Simulation summary

[RPBE on rescaled r2SCAN geometries] Cu in Fm-3m, B-B pair (interstitial B), 108-site supercell (remark: not checked against measurements; the lone B has another site of nearly the same energy; the interaction reaches far, so further shells and periodic images may matter; only an order of magnitude, with no vibrational entropy): log₁₀ Keq for the pairing reaction X + Y ⇌ XY at 100 °C (dilute limit, concentrations normalized per host atom) = 5.8, log₁₀ Keq for the pairing reaction X + Y ⇌ XY at 400 °C (dilute limit, concentrations normalized per host atom) = 3.6
[r²SCAN] Al in Fm-3m, Ta_Al + O_i defect complex, supercell size: 108 sites (remark: not checked against measurements; the interaction reaches far, so further shells and periodic images may matter; only an order of magnitude, with no vibrational entropy): log₁₀ Keq for the pairing reaction X + Y ⇌ XY at 100 °C (dilute limit, concentrations normalized per host atom) = 2.2, log₁₀ Keq for the pairing reaction X + Y ⇌ XY at 400 °C (dilute limit, concentrations normalized per host atom) = 1.7